r2SCAN+rVV10 with HSE06 band edges gives the HfB₁₂(111) (Fm3̄m)/BaAl₂O₄(0001) (P6₃22) contact (remark: this method failed a lab check: a barrier's change between two metals on one substrate) an electron barrier of 0.67 eV and a hole barrier of 4.97 eV.

r2SCAN+rVV10 with HSE06 band edges predicts that Pm-3m TlCl(110) on Cmc21 Mg2PN3(100) has a valence offset (film less substrate) of -0.94 eV and a conduction offset (film less substrate) of -3.82 eV.

r2SCAN meta-GGA gives Zr3Ir on InGaP2(110) an interface energy of -0.55 J/m².

r2SCAN+rVV10 with HSE06 band edges gives the Ca₂N/ML MoSe₂ contact (remark: this method failed a lab check: a barrier's change between two contacts, against spectra) an electron barrier of 0.534 eV and a hole barrier of 1.271 eV.

r2SCAN+rVV10 gives Zn(0001) on MgGa2O4(001) (spinel structure) (remark: this method failed a lab check: a work of adhesion's change between two substrates) a work of separation of 0.51 J/m², a work of adhesion (at most twice the metal's surface energy) of 0.51 J/m² and a contact angle of 97 degrees.

r2SCAN+rVV10 with HSE06 band edges gives the Co(111) (Fm3̄m)/CuBS₂(103) (I4̄2d) contact (remark: this method failed a lab check: a barrier's change between two metals on one substrate) an electron barrier of 1.23 eV and a hole barrier of 1.50 eV.

HSE06 hybrid DFT gives GaN(100) (F4̄3m) with a BP(100) (F4̄3m) overlayer, lattice match 2 a valence offset (film less substrate) of 2.18 eV.

r2SCAN with HSE06 band edges predicts that SiGe(100) contacted by LaIr₅ (remark: this method failed its lab check) has an electron barrier of 0.55 eV and a hole barrier of 0.48 eV.

r2SCAN+rVV10 gives FePt(001) (P4/mmm) on a Nb₃Sn(100) (Pm3̄n) substrate a work of separation of 4.28 J/m², a shortest distance across of 2.68 Å and a contact potential of 1.01 eV.

HSE06 with spin–orbit coupling gives InP/AlAs0.4375Sb0.5625 on InP(001) an electron barrier from the first layer into the second of 0.611 eV, a hole barrier from the first layer into the second of -0.516 eV, a calculated first layer's gap of 1.384 eV and a calculated second layer's gap of 1.480 eV.

r2SCAN with hybrid band edges gives amorphous P2Zn2O7 on 4H-SiC (remark: a learned potential made the glass) a hole barrier of 2.562 eV.

r2SCAN+rVV10 gives Nb₂C(100) (Pnma) on a ZrO₂(001) (P4₂/nmc) substrate a shortest distance across of 1.99 Å and an interface dipole of -0.72 eV.

r2SCAN meta-GGA predicts that c-BN(001) contacted by TiNi₃ has an interface energy of 4.01 J/m².

HSE06 with spin–orbit coupling predicts that the InAs–InₓAl₁₋ₓAs (x = 0.4375) heterointerface, coherently strained to (001)-oriented InP has an electron barrier from the first layer into the second of 0.780 eV, a hole barrier from the first layer into the second of 0.429 eV, a calculated first layer's gap of 0.319 eV and a calculated second layer's gap of 1.528 eV.

r2SCAN meta-GGA gives the a-HfO₂/crystalline NbRu interface, interfacial oxygen 2 nm⁻² (remark: a learned potential made the glass; this method failed its lab check) an effective work function of 4.194 eV.

r2SCAN+rVV10 gives Pb(111) deposited on Ta-terminated tungsten carbide-type TaN(0001) a work of separation of 2.70 J/m², a work of adhesion (at most twice the metal's surface energy) of 0.93 J/m², a contact angle of 0 degrees and a spacing of 2.51 Å.

r2SCAN+rVV10 predicts that Ag(111) on MgWO4(−111) (wolframite structure) (remark: this method failed a lab check: a work of adhesion's change between two substrates) has a work of separation of 0.55 J/m², a work of adhesion (at most twice the metal's surface energy) of 0.55 J/m² and a contact angle of 124 degrees.

r2SCAN+rVV10 gives GeSb₂Te₄(0001) (R3̄m) on a MoTe₂(0001) (P6₃/mmc) substrate a work of separation of 0.29 J/m², a shortest distance across of 3.80 Å and an interface dipole of -0.02 eV.

r2SCAN+rVV10 with HSE06 band edges gives Ni(111) on SiO2(110) (rutile structure) an electron barrier of 4.79 eV. When Ni on SiO2 (amorphous) is measured, the Schottky barrier for electrons is 3.7 eV (film, zero oxide field, internal photoemission).

r2SCAN+rVV10 with HSE06 band edges gives Si₃N₄(101̄0) (P6₃/m) with a MnPS₃(001) (C2/m) overlayer a valence offset (film less substrate) of -0.31 eV and a conduction offset (film less substrate) of -3.11 eV.

r2SCAN with HSE06 band edges predicts that the a-SiO₂/CuRe interface (remark: a learned potential made the glass; doubtful) has a hole barrier of 5.293 eV.

r2SCAN+rVV10 predicts that LaSe(100) (Fm3̄m) on an YPt₂(100) (Fd3̄m) substrate has a work of separation of 1.82 J/m², a shortest distance across of 2.58 Å and a contact potential of -2.13 eV.

r2SCAN+rVV10 gives Co(0001) deposited on YAlO₃(010) a spacing of 1.78 Å.

r2SCAN+rVV10 gives Co(0001) deposited on MgO(110) a spacing of 2.16 Å.

r2SCAN+rVV10 predicts that In(101) deposited on Mg-terminated MgB₂(0001) has a work of separation of 1.63 J/m², a work of adhesion (at most twice the metal's surface energy) of 1.03 J/m², a contact angle of 0 degrees and a spacing of 2.64 Å.

r2SCAN meta-GGA gives P_Si at the TiSi(001)/Si(111) interface (1.95×10¹⁴/cm²) (remark: an idealized interface; this method failed its lab check) an electron barrier of 0.15 eV and a hole barrier of 0.62 eV.

r2SCAN+rVV10 gives WSi₂(001) (I4/mmm) on a Cu₂HgSiS₄(110) (Pmn2₁) substrate a shortest distance across of 2.21 Å and an interface dipole of 0.22 eV.

r2SCAN+rVV10 gives Ru(0001) deposited on B-terminated ZrB₂(0001) a work of separation of 5.49 J/m², a work of adhesion (at most twice the metal's surface energy) of 5.49 J/m², a contact angle of 46 degrees and a spacing of 1.81 Å.

r2SCAN+rVV10 with HSE06 band edges predicts that P(010) (Cmce) with a Pb₂O₃(100) (P2₁/c) overlayer has a valence offset (film less substrate) of -1.46 eV and a conduction offset (film less substrate) of 0.14 eV.

a dielectric-dependent hybrid with spin–orbit coupling predicts that PbSnO3/Ca0.5Pb0.5HfO3 on PbSnO3(001) has a hole barrier from the first layer into the second of -0.447 eV, a calculated first layer's gap of 3.003 eV and a calculated second layer's gap of 4.397 eV.

r2SCAN+rVV10 with HSE06 band edges predicts that OsSb₂(110) (Pnnm) with a ZrS₂(0001) (P3̄m1) overlayer has a valence offset (film less substrate) of -0.43 eV and a conduction offset (film less substrate) of 0.36 eV.

r2SCAN+rVV10 with HSE06 band edges gives Al₂TiO₅(010) (Cmcm) with a MgMoO₄(010) (C2/m) overlayer a valence offset (film less substrate) of 0.46 eV and a conduction offset (film less substrate) of 0.85 eV.